Computed values

crystal	symmetry	case	method	remark	result
Mg2PdAl	P4/mmm	-2.4% uniaxial strain along [100]	EAM (force field)	-	E_strain 0.159 meV per atom; σ_uniaxial (tensile > 0) -0.116 GPa
Ir2NbVO8	Pmmm	-	PET-OMat-S (machine-learned potential)	without LO-TO splitting	highest phonon wavenumber at q = 0 (without LO–TO splitting) 734 1/cm